Calculated properties

AlInBi4Se8 in P2/m; PBEsol (remark: doubtful: the cell and its end members may not have kept one structure); mixing energy relative to InBi2Se4 and AlBi2Se4 in the Pbam structure: 10.65 meV/atom